1. VIr7 intermetallic [P-6m2]: DFT-r2SCAN ΔEf -0.23 eV per atom
2. Ag2CdSnSTe3 [Cm], Cm order with 50% unlike pairs: PET-OMat-S (machine-learned potential) ΔEf -0.26 eV per atom
3. MnPt4Zn intermetallic [P4/mmm]: rev-vdW-DF2 (remark: not the ground state; doubtful: it includes the strain energy of another functional's geometry) ΔEf -0.30 eV per atom
4. Cd4PbS3Te2 [Cm]: SCAN+rVV10 (remark: doubtful: it includes the strain energy of another functional's geometry) ΔEf -0.52 eV per atom
5. cubic Laves phase Ni2Zr: DFT-PBEsol ΔEf -0.44 eV per atom
6. CaPbHgO2Cl2 [Cm]: MACE-MPA-0 (machine-learned potential) ΔEf -1.64 eV per atom
7. C10H4Sb2S2 [P21/c]: rVV10 ΔEf 0.35 eV per atom
8. magnesium niobium oxide (Mg2Nb2O7) [C2/m]: MACE-MPA-0 (machine-learned potential) ΔEf -2.81 eV per atom
9. Fe2NiAl3 intermetallic [P4/mmm]: DFT (LDA) ΔEf -0.52 eV per atom
10. Co6PtNi intermetallic [C2/m]: PET-OMat-S (machine-learned potential) ΔEf -0.02 eV per atom
11. Pt3Ni3GeSi5 [P4mm]: optB86b-vdW ΔEf -0.43 eV per atom
12. YScPt2 [P4/mmm]: AM05 (remark: doubtful: it includes the strain energy of another functional's geometry) ΔEf -1.15 eV per atom
13. Cu2Se3 [R-3m]: DFT-r2SCAN (remark: doubtful: it includes the strain energy of another functional's geometry) ΔEf -0.03 eV per atom
14. Ca4P2ClI [R-3m]: DFT-r2SCAN ΔEf -1.80 eV per atom
15. Pb2HfTiO6 [Fm-3m]: DFT (LDA) ΔEf -2.83 eV per atom
16. SrCr2O5 [P21/m]: rMS-RPBEl (remark: doubtful: it includes the strain energy of another functional's geometry) ΔEf -2.03 eV per atom
17. La2OS2 [P4/nmm]: rVV10 ΔEf -2.78 eV per atom
18. magnesium copper nickel oxide (Mg5CuNi2O8) [P4/mmm]: OFR2 (remark: doubtful: it includes the strain energy of another functional's geometry) ΔEf -2.04 eV per atom
19. Co3NiCu2 intermetallic [Amm2]: DFT-HSE06 (remark: doubtful: it includes the strain energy of another functional's geometry) ΔEf 0.04 eV per atom
20. Sr2IrO4 [I4/mmm]: BLYP (remark: doubtful: it includes the strain energy of another functional's geometry) ΔEf -2.06 eV per atom
21. Cd2Hg2Se3Te [P3m1]: DFT (LDA) (remark: doubtful: it includes the strain energy of another functional's geometry) ΔEf -0.30 eV per atom
22. uranium silver silicide (UAg2Si2) [I4/mmm]: DFT-r2SCAN ΔEf -0.21 eV per atom
23. lithium scandium lead oxide (LiScPb2O6) [R3]: DFT-PBEsol ΔEf -1.77 eV per atom
24. Sn2TiS3Se3 [R3]: vdW-DF2 (remark: doubtful: it includes the strain energy of another functional's geometry) ΔEf -0.54 eV per atom